[r²SCAN ΔSCF on r²SCAN+rVV10 geometries] a-Al2O3 (7.2 OH/nm²), surface Al atom (bonded to 5 O, and to N of the adsorbate; 1.9 Å below the adsorbate-free surface's top heavy atom) beside intact adsorbed HNEtMe, surface coverage 0.90 nm⁻² (remark: one small patch, and a learned potential made the glass; the surface is metastable, as it has a lower form; its calibration, in a metal, may not carry over): Al 2p3/2 BE (vs. E_vac of the adsorbate-free surface, one-point calibration to experiment) = 79.66 eV